First-principles data

Crystal & System & Theory & Remark & Threshold recoil energy [eV] & Ratio of the threshold recoil energy to the frozen-atom removal energy \\
\hline
molybdenum (110) (clean starting surface, added hydrogen coverage 14.3 nm⁻²) & recoil ejection of H from the surface, PKA: outermost H with 3 H–Mo bonds to the surface, direction: outward normal, cell: 0.84 nm², temperature: 0 K & r2SCAN molecular dynamics & this method missed its lab check on differences between elements' cohesive energies & 3.22 & 1.02 \\
H-terminated Si(110) (one H per surface Si) after addition of 0.8 HF per nm² & recoil ejection of F from the surface, topmost F, bonded to 1 surface Si atom, initial velocity along the outward normal, 1.25 nm² supercell, T = 0 K & r2SCAN molecular dynamics & this method missed its lab check on differences between elements' cohesive energies & 7.06 & 1.16 \\
monolayer of MoS2, then modified (S replaced by 2 O: 5.7 per nm²) & recoil ejection of Mo from the surface, outward normal kick, Mo site with 3 Mo-S and 3 Mo-O bonds to the surface, 3.67 Å down from the uppermost atom, 1.40 nm² surface cell at 0 K & r2SCAN molecular dynamics & not checked against measurements; it probably has to squeeze past another atom & 16.0 & 1.21 \\
rearranged form of amorphous HfO2 with F, then modified (added HF: 5.0 per nm²) & recoil ejection of HF from the surface, center-of-mass impulse on HF along the outward normal, with its F atom 2.49 Å below the highest atom and 1 F-Hf bond to the substrate, cell area 1.19 nm², T = 0 K & r2SCAN molecular dynamics & not checked against measurements; may be off, as the trajectory didn't conserve energy well; a learned potential made the glass; the threshold for a recoil of one of its atoms alone could be quite different & 1.57 & 0.86 \\